First-principles data

Q: What does r²SCAN+rVV10 give for PbBi3Sb6 (R3m)?
A: The volume is 32.4 A^3/atom.

Task: estimate the r2SCAN result for ScTiTe2 (P-3m1).
Answer: ρ 5.83 g/cm³, decomposition energy ΔE_d (compound minus competing phases) 75 meV/atom, cohesive energy (E_coh) 4.38 eV per atom and electronic density of states at the Fermi level N(E_F) 0.55 per eV per atom